Simulation summary

r2SCAN meta-GGA predicts that an O atom (bonded to 3 Ga; 3.13 Å from the defect) at interstitial H (charge -1; as H on metal; nearest metals Ga at 1.6 Å, Ga at 1.9 Å, Ga at 2.6 Å, Ga at 2.9 Å and Ga at 3.0 Å) in amorphous indium gallium oxide with an atomic In:Ga ratio of 1:5 (remark: not checked against measurements; a learned potential made the glass; usually not the lowest form at this charge; without the cell's charged background, about 0.2 eV higher per unit of positive charge; with the core hole its sign may differ) has an initial-state O 1s core-level binding energy shift relative to the O average in the defect-free film of 0.53 eV and an O 1s binding energy shift without final-state effects, relative to the same atom in the absence of the defect of -0.10 eV.
r2SCAN meta-GGA gives an O atom (bonded to 1 In and 2 Ga; 2.50 Å from the defect) at interstitial H (charge -1; as H on metal; nearest metals Ga at 1.8 Å, In at 1.9 Å, Ga at 2.8 Å, Ga at 3.0 Å and Zn at 3.2 Å) in amorphous 1:4:1 indium-gallium-zinc oxide (remark: not checked against measurements; a learned potential made the glass; usually not the lowest form at this charge; without the cell's charged background, about 0.2 eV higher per unit of positive charge; with the core hole its sign may differ) an initial-state O 1s core-level binding energy shift relative to the O average in the defect-free film of 0.08 eV and an O 1s binding energy shift without final-state effects, relative to the same atom in the absence of the defect of -0.23 eV.
r2SCAN meta-GGA predicts that an O atom (bonded to 1 In, 1 Ga and 1 Zn; 3.90 Å from the defect) at an O vacancy holding two H (charge +2; as one H on metal and a hydroxyl; the missing O was bonded to 2 In and 2 Zn; nearest metals In at 2.1 Å, In at 2.1 Å, Zn at 2.2 Å, Zn at 2.5 Å and Ga at 3.4 Å) in a-InGaZnO4 (cooling rate 3 K/ps) (remark: not checked against measurements; a learned potential made the glass; without the cell's charged background, about 0.2 eV higher per unit of positive charge; with the core hole its sign may differ) has an initial-state O 1s core-level binding energy shift relative to the O average in the defect-free film of 0.29 eV and an O 1s binding energy shift without final-state effects, relative to the same atom in the absence of the defect of 0.10 eV.
r2SCAN meta-GGA predicts that an O atom (bonded to 3 In and 1 Zn; 3.21 Å from the defect) at interstitial H (charge -1; as H on metal; nearest metals Zn at 1.6 Å, Zn at 2.2 Å, Zn at 2.7 Å, In at 2.8 Å and Zn at 3.0 Å) in amorphous indium zinc oxide with an atomic In:Zn ratio of 2:1 (remark: not checked against measurements; a learned potential made the glass; usually not the lowest form at this charge; includes a lasting rearrangement of the glass; without the cell's charged background, about 0.2 eV higher per unit of positive charge; with the core hole its sign may differ) has an initial-state O 1s core-level binding energy shift relative to the O average in the defect-free film of 0.15 eV and an O 1s binding energy shift without final-state effects, relative to the same atom in the absence of the defect of 0.00 eV.